## clean Mo(110), surface Mo atom (bonded to 10 Mo, and to 2 C and Co of the adsorbate; 0.1 Å below the adsorbate-free surface's top heavy atom; one of 2 alike) beside the adsorbed product of the step CCTBA → CO* + C11H10Co2O5* (CCTBA dissociates at its Co-C bond), adsorbate coverage of 0.89 per nm²
r2SCAN ΔSCF on r2SCAN+rVV10 geometries results
remark: its lab check passed, but had no case like this; the product may have lower forms
core-level Mo 3d5/2 binding energy (from the Fermi level, calibrated to one measured line): 227.66 eV
core-level Mo 3d5/2 binding-energy shift (relative to the substrate's own line): -0.23 eV
initial-state part of the Mo 3d5/2 shift (relative to the substrate's own line): -0.24 eV
final-state (screening) part of the Mo 3d5/2 shift (relative to the substrate's own line): 0.01 eV